LDA run on CoNiGeSi [Pm, monoclinic], +2% biaxial strain in the (001) plane, other dimensions held finished: near-Fermi-level density of states (DOS, window half-width ≈ 0.4 eV) = 0.404 states/eV per atom, energy relative to the unstrained structure = 12.77 meV atom⁻¹, half-trace of the in-plane stress tensor (compression negative) = 8.148 GPa
r2SCAN+D3(BJ) run on sphalerite (ZnS) finished: heat of formation = -1.03 eV per atom [experiment: formation enthalpy -206 kJ/mol (zincblende, 298.15 K)]
r²SCAN run on cesium lithium copper bromide CsLiCu2Br6 [I-4m2, tetragonal], at 1.5 GPa finished: volume = 26.8 Å^3/atom
r2SCAN+D3(BJ) run on CdI2-type MgI2, +1.6% biaxial strain in the (0001) plane finished: energy relative to the unstrained structure = 3.210 meV atom⁻¹, half-trace of the in-plane stress tensor (compression negative) = 0.911 GPa
GGA-PBE run on zirconium iridium silicide ZrIrSi2 [Pmn21, orthorhombic], on the lattice of TiIrSi2 finished: ⟨dNN⟩ = 2.499 Å, average Zr-site bond length (15 nearest neighbors) = 2.976 Å
r²SCAN run on cubic ReO3, +1% uniaxial strain along [001] finished: mean Fermi velocity ⟨vF⟩ = 8.691 10⁵ m/s, energy relative to the unstrained structure = 2.370 meV atom⁻¹, σ (uniaxial, tension positive) = 6.073 GPa
GGA-PBE run on magnesium copper oxide MgCuO2 [R-3m, rhombohedral] finished: volume = 9.7 Å^3/atom
GGA-PBE run on TiTaNbN3 [Imm2] finished: near-Fermi-level density of states (DOS, window half-width ≈ 0.2 eV) = 0.424 states/eV per atom